According to PET-MAD-S 1.6 (machine-learned potential), ZrWSn2Se6S2 [C2/m] (remark: doubtful: the cell and its end members may not have kept one structure) has a mixing energy relative to ZrWSn2S8 and ZrWSn2Se8 in the C2/m structure of 4.191 meV per atom.